Simulation summary

thermal ALD of Mo on Mo(111) from MoO2I2, then NH3, doses: 10 Pa for 2 s then 100 Pa for 10 s, with 5 s purges
functional: a mean-field microkinetic model on r²SCAN+rVV10//rev-vdW-DF2 (worse than guessing on published processes)
remark: this model missed its lab check; a real surface may go on oxidising; saturation is unsure, as dense layers rebuild the surface; no growth of Mo, with solid MoO2 favoured; that may be false, as this functional puts deposition too far uphill
net Mo growth per cycle (200 °C): 0.00 atoms/nm²